Calculated properties

According to GGA-PBEsol, FeHf2Ir [Fm-3m] has a density of states within about 0.4 eV of the Fermi energy of 0.553 states/eV per atom, a spin polarisation in the vicinity of the Fermi level of 39.95 % and a largest on-site spin moment of 1.209 μ_B.